First-principles data

Crystal & Space group & System & Functional & Remark & Result \\
\hline
w-AlN & - & O$_{N}$-Ti$_{Al}$ associate, charge 0, spin 1, about Cs symmetry, nucleus: Al with 4 N at 1.85 to 1.92 Å, 2.98 Å from the atom with the most spin, mean of 2 alike & PBEsol on HSE06 geometries & - & ²⁷Al quadrupolar coupling constant 1.63 MHz; N↑ − N↓ in the atom's Voronoi cell 0.020 electrons \\
corundum (Al$_{2}$O$_{3}$) & - & C$_{O}$-C$_{O}$ associate, charge -1, spin 1/2, about C1 symmetry, nucleus: Al with 5 O at 1.85 to 2.05 Å and 1 C at 1.94 Å, 1.94 Å from the atom with the most spin & HSE06 & - & ²⁷Al quadrupolar coupling constant -14.1 MHz; asymmetry parameter of the electric-field-gradient (EFG) tensor 0.38; N↑ − N↓ in the atom's Voronoi cell 0.007 electrons; N$_{s}$↑ − N$_{s}$↓ in the atom's PAW sphere -0.002 electrons; d-orbital spin population in the atom's PAW sphere 0.003 electrons \\
bixbyite In2O3 & Ia-3 & Al on In's site next to N on O's site, charge +2, spin 1/2, on the In site with 6 O at a mean 2.19 Å, about C1 symmetry, nucleus: Al with 4 O at 1.85 to 1.96 Å and 1 N at 1.91 Å, part of the defect, 1.91 Å from the atom with the most spin & DD-PBE0 on HSE06 geometries & - & ²⁷Al quadrupolar coupling constant -5.26 MHz; N↑ − N↓ in the atom's Voronoi cell 0.001 electrons \\
Si-I & - & Al$_{Si}$-Te$_{Si}$ associate, charge 0, spin 1/2, about C3v symmetry, nucleus: Al with 3 Si at 2.40 Å and 1 Te at 2.69 Å, part of the defect, 4.27 Å from the atom with the most spin & PBEsol on HSE06 geometries & the cell is far too small for this state & ²⁷Al quadrupolar coupling constant 18.8 MHz; N↑ − N↓ in the atom's Voronoi cell 0.017 electrons \\
rutile (TiO$_{2}$) & - & Al$_{Ti}$-F$_{O}$ associate, charge +1, spin 1/2, about C1 symmetry, nucleus: Al with 5 O at 1.85 to 1.94 Å and 1 F at 1.92 Å, part of the defect, 1.94 Å from the atom with the most spin & DD-PBE0 on HSE06 geometries & the sign means little, as η is near 1 & ²⁷Al quadrupolar coupling constant 3.68 MHz \\
baddeleyite (ZrO$_{2}$) & - & Al$_{Zr}$-F$_{i}$ associate, charge -1, spin 1/2, about C1 symmetry, nucleus: Al with 5 O at 1.83 to 2.14 Å, part of the defect, 3.62 Å from the atom with the most spin & PBEsol on HSE06 geometries & this charge is never the stable one & ²⁷Al quadrupolar coupling constant 6.68 MHz; N↑ − N↓ in the atom's Voronoi cell 0.000 electrons \\
A-type La$_{2}$O$_{3}$ & - & Al$_{La}$-F$_{O}$ associate, charge 0, spin 1/2, on the O site with 6 La at a mean 2.73 Å, about C1 symmetry, nucleus: Al with 4 O at 1.79 to 1.81 Å, part of the defect, 3.95 Å from the atom with the most spin & r²SCAN on HSE06 geometries & the cell is far too small for this state & ²⁷Al quadrupolar coupling constant 7.81 MHz; N↑ − N↓ in the atom's Voronoi cell 0.004 electrons \\
hexagonal BN & - & Al$_{B}$-V$_{N}$ associate, at the measured lattice, charge 0, spin 1/2, about C2 symmetry, nucleus: Al with 2 N at 1.79 Å, part of the defect, 2.19 Å from the atom with the most spin & HSE06 & - & ²⁷Al quadrupolar coupling constant 33.8 MHz; asymmetry parameter of the electric-field-gradient (EFG) tensor 0.17; N↑ − N↓ in the atom's Voronoi cell 0.121 electrons; N$_{s}$↑ − N$_{s}$↓ in the atom's PAW sphere -0.011 electrons; atomic p spin population ρ$_{p}$ (PAW sphere) 0.035 electrons; d-orbital spin population in the atom's PAW sphere 0.031 electrons \\